According to HISS, Ba2Fe2OSe2F2(100) (I4/mmm) (6.2 Å thick film) has a max. atomic spin moment ms of 3.367 μ_B. According to PBEsol, vanadium replacing Cu in wurtzite-stannite copper zinc germanium sulfide (Pmn2_1) (1 out of 8) (remark: doubtful: the moment doesn't fit the electron count, so bands are partly filled on this k-mesh) has a calculated HOMO-LUMO gap of 0.000 eV. At the HSE12 level, SnGe4Se2Te3(11-20) (R3m) (4.1 Å thick film) (remark: doubtful: it includes the strain energy of another functional's geometry) shows a surface formation energy of 0.15 J/m^2. According to r2SCAN+rVV10, a substitutional Cr impurity in Ge (germanium) (P-3m1) (1 out of 36) (remark: doubtful) has a substitution energy E_sub of 1.79 eV.